Calculated properties

Yb3Co (Pnma), (100) surface, 3.6 Å film by r2SCAN+SOC -> workfunction 2.51 eV
hexagonal Ni12Sc2P7 (#174) by HSEsol -> electronic density of states near the Fermi level (within about 0.4 eV) 0.346 states/eV per atom
hexagonal W3P2N (#190) by rSCAN (remark: doubtful: it includes the strain energy of another functional's geometry) -> ΔH_mix relative to WN (P-6m2) and WP (P-6m2) 260.7 meV per atom
rhombohedral BaGe7P12 (#148), Te atom occupying a P lattice site (Te_P) (site 1 of 2), 1 in 24 by DFT (PBEsol) -> energy of substitution 1.21 eV
LaPdIn4Ga2 (P4/mmm), neutral C interstitial, 32-atom cell, from the pure elements by BEEF-vdW (remark: doubtful: it includes the strain energy of another functional's geometry) -> ΔE_f 2.82 eV
CuAlSTe (Cc) by HSE03 -> calculated minimum direct band gap 2.297 eV
β-molybdenum disilicide (#180), Rh atom occupying a Si lattice site (Rh_Si), 1 in 18 by DFT (PBEsol) -> energy of substitution 1.10 eV
HfTiMo2N2 (Pm), neutral Ti-on-Hf antisite, 24-atom cell by r2SCAN+SOC -> electronic density of states near the Fermi level (within about 0.4 eV) 0.456 states/eV per atom
Hf2Ni2Sn (P42/mnm), (100) surface, 3.5 Å film by HISS -> electronic density of states near the Fermi level (within about 0.4 eV) 0.716 states/eV per atom
Cs4TeHI (I4mm), (100) surface, 8.5 Å film by HSEsol -> calculated E_gap 1.35 eV
orthorhombic HgSe (mercuric selenide) (#62), neutral native Hg interstitial (Hg_i), 32-atom cell, Hg-rich by r2SCAN+D3(BJ) -> ΔE_f 1.27 eV
orthorhombic AuTi3C (#63), Si atom occupying a C lattice site (Si_C), 1 in 6 by r2SCAN+SOC -> electronic density of states near the Fermi level (within about 0.4 eV) 0.726 states/eV per atom